First-principles data

- an isolated pair of neutral Co and Re atoms, lowest electronic state found, classical scattering by the repulsive part of the potential, by centre-of-mass energy: scalar-relativistic PBE0 (remark: not checked against measurements) momentum-transfer cross section (at 100 eV) 3.93 Å², momentum-transfer cross section (at 300 eV) 2.62 Å², momentum-transfer cross section (at 1000 eV) 1.55 Å², momentum-transfer cross section (at 3000 eV) 0.874 Å²
- (101) surface of α-cristobalite SiO2 with a single-silanol density of 4.9 nm⁻², etch step (*O)2SiF2 + HBr(g) → (*O)SiBrF2 + *OH (HBr breaking the Si-O back bond; once the site has reacted with 1 HF), 1.63 nm² cell: HSE06-D3(BJ)//r²SCAN+rVV10 with a ωB97M-V cluster correction (remark: r2SCAN+rVV10 missed its lab check on barriers) activation barrier (from the adsorbed state) 1.64 eV, transition-state energy (relative to the separated reactants) 1.21 eV, reverse barrier 0.93 eV
- GaClF2···BCl2F product complex formed by gas-phase ligand exchange between GaF3 and BCl3, singlet: ωB97X-D3(BJ) B-F distance (bond that the reaction forms) 1.31 Å, B-F Mayer bond order (bond that the reaction forms) 1.30
- diamond-cubic Ge (Fd-3m), Te on Ge's site: DD-RSH-CAM (remark: an unsure finite-size correction; a charge may not be stable; this method missed its lab check on levels) emission width at 300 K (hole capture at charge +1) 0.20 eV